DFT results

| crystal | space group | system | experiment | theory | remark | result |
|---|---|---|---|---|---|---|
| CdHgS2 | R3m | 6 GPa | - | Stillinger-Weber (force field) | - | lowest q = 0 optical phonon frequency ν_opt (minus sign if imaginary) 45.07 1/cm |
| W2CSe2 | R-3m | - | - | RPA@r2SCAN | - | formation enthalpy -0.21 eV/atom |
| Li3NbO4 | I-42m | - | - | PET-OMat-S (machine-learned potential) | - | elastic stiffness c44 45.34 GPa; Poisson's ratio from the Hill-averaged bulk and shear moduli 0.261; polycrystalline longitudinal sound velocity 5.782 km s⁻¹; shear sound speed (polycrystalline) 3.289 km s⁻¹; ΘD (elastic) 477.7 K |
| MgHfF6 | Fm-3m | - | - | LDA | - | CBM effective mass 0.61 m₀ |
| Y2PtTe | R-3m | - | - | SevenNet-0 (machine-learned potential) | - | lowest q = 0 optical phonon frequency ν_opt (minus sign if imaginary) 79.85 1/cm |
| CaFeCoSiP | Imm2 | - | - | r2SCAN | - | mass density 4.944 g cm⁻³; mean nearest-neighbor separation 2.369 angstrom; average distance d_avg from Co to the 4 nearest atoms 2.220 angstrom; average distance d_avg from Fe to the 4 nearest atoms 2.220 angstrom |
| GaAlSe3 | Cc | - | - | HSE06 | - | volume 25.6 Å³/atom |
| ZrAuZn2 | Fm-3m | - | - | PBEsol | - | lowest q = 0 optical phonon frequency ν_opt (minus sign if imaginary) 99.86 1/cm; mean free path of electrons at 300 K 3.540 nm |
| ZnSe | - | +2% equibiaxial strain in (110), other strain components zero | unstrained ZnSe (F-43m): band gap 2.69 eV (bulk, UV-Vis absorption) | HSE06 | - | calculated minimum direct band gap 2.181 eV |
| InAl2NAs2 | P3m1 | (0001) biaxial strain, ε = -3% | - | r2SCAN | - | strain perpendicular to the (0001) plane 1.552 % |
| Cd3ZnSe2Te2 | R3m | - | - | PET-OMat-S (machine-learned potential) | - | formation enthalpy -0.53 eV/atom |
| BiSbSe2Te | P2_1/m | 3 GPa | - | r2SCAN+D3(BJ) | - | largest Sb–ligand distance in the first coordination shell 2.751 angstrom; ΔV/V -7.148 % |
| Ga3Al5 | Cmmm | - | - | r2SCAN | doubtful: the k-mesh, or the interpolation on it, may be too coarse | unit-cell parameter a 7.814 angstrom; unit-cell edge length b 7.918 angstrom; lattice constant c 4.239 angstrom; mean nearest-neighbor separation 2.772 angstrom |
| LaLuO3 | P-6m2 | - | - | PET-MAD-S 1.6 (machine-learned potential) | - | Hill shear modulus 38.50 GPa; VRH-averaged elastic modulus E 102.4 GPa; elastic stiffness c11 136.4 GPa; elastic stiffness c12 87.28 GPa; elastic stiffness c13 43.94 GPa; elastic stiffness c33 306.8 GPa |
| Sr2HfS4 | Pbam | +0.5% uniaxial strain along [010] | - | LDA | - | calculated minimum direct band gap 1.323 eV |
| Mg3S2Se | Immm | - | - | r2SCAN | - | formation enthalpy -1.60 eV/atom |
| Ti4C | I41/amd | on the lattice of V4C | - | HSE06 | - | calculated Eg 0.00 eV |
| ZrMoSe3Te | P3m1 | 2 GPa | - | rVV10 | - | volume 23.5 Å³/atom |
| HgBeZn2S4 | R3m | - | - | HSE06 | - | calculated Eg 2.03 eV |
| high-temperature hexagonal BaAl2O4 | - | - | - | r2SCAN | - | static εr 12.7 |
| PdAuMg | I4mm | - | - | SevenNet-l3i5 (machine-learned potential) | - | lowest q = 0 optical phonon frequency ν_opt (minus sign if imaginary) 92.40 1/cm |
| ScSn2TaO6 | Amm2 | - | - | PBEsol | - | bulk elastic modulus 111 GPa |
| AlB2-type ErSi2 | - | - | - | PBEsol+U | not the ground state; doubtful: the run may have ended in a false, metastable or unconverged electronic or spin state; without LO-TO splitting | top zone-centre optical mode 437 1/cm |
| LiO8 | F222 | - | - | PBEsol | - | formation enthalpy -0.37 eV/atom |
| Cs2NbF4 | I4/mmm | - | - | r2SCAN | - | DOS within ~0.4 eV of EF 0.763 states/eV per atom; largest normal-mode wavenumber at the simulation cell's Brillouin-zone center 453.4 1/cm |
| PdMn7 | Fm-3m | (001) biaxial strain, ε = -1% | - | r2SCAN | - | spin polarisation in the vicinity of the Fermi level -60.15 %; largest single-site spin moment (m_max) 3.851 μ_B |
| NaInTe2 | P-4m2 | - | - | PBEsol | doubtful | mh* (harmonic average over directions) 0.985 m₀ |
| Ta2Os | P-3m1 | - | - | HSE06 | without LO-TO splitting | top zone-centre optical mode 209 1/cm |
| CrAl2ScN | P4/mmm | - | - | PBEsol+DMFT | - | calculated Eg 0.00 eV |
| MgV2F6 | C2/m | - | - | PBEsol+SOC | not the ground state | magnetic moment per atom 0.67 μB/atom |
| ScLaRu2Sn2 | P4mm | - | - | r2SCAN | - | phonon-limited basal-plane resistivity at 300 K 45.32 uOhm cm; ρph(300 K) along c 83.50 uOhm cm; EPC constant λ 0.339; mean free path of electrons at 300 K 4.648 nm |
| CsKO | R3m | - | - | MACE-MPA-0 (machine-learned potential) | doubtful: it relaxed to a cell whose proportions differ from the given one's by over 8% | Hill shear modulus 3.27 GPa; VRH-averaged elastic modulus E 8.58 GPa; elastic stiffness c11 25.35 GPa; elastic stiffness c12 11.45 GPa; elastic stiffness c13 2.22 GPa; elastic stiffness c33 6.15 GPa |